First-principles data

| Compound | Case | Method | Remark | A_iso(¹⁸⁹Os) [MHz] |
|---|---|---|---|---|
| monoclinic hafnium(IV) oxide | Os(Hf) defect, charge +3, spin 1/2, about C1 symmetry, nucleus: Os with 7 O at 1.83 to 2.16 Å, part of the defect and with the most spin | hybrid DFT (HSE06) | transition-metal guests' couplings missed their lab check; much of the isotropic part may be the PAW potential's error; the PAW potential made test molecules' isotropic parts too large; the orbital term is left out, and may be large; the isotropic part lacks core polarization; in a test radical the isotropic part was over 25% off the all-electron value | -298 |